Calculated properties

| Crystal | Symmetry | Case | Theory | Remark | Hf 4f core-level shift relative to the perfect crystal [eV] | Initial-state contribution to the Hf 4f core-level shift relative to the perfect crystal [eV] | Core-hole screening component of the hafnium 4f XPS chemical shift vs. the defect-free crystal [eV] |
|---|---|---|---|---|---|---|---|
| HfSiO4 | I4_1/amd | silicon vacancy paired with a hydrogen interstitial defect, charge -3, atom: Hf with 8 O at 2.01 to 2.59 Å, 2.7 Å from the defect | r2SCAN ΔSCF | such values missed their lab check, which had only other elements; the frozen core may make Hf's shifts 10 to 20% too large | -1.70 | -1.70 | 0.00 |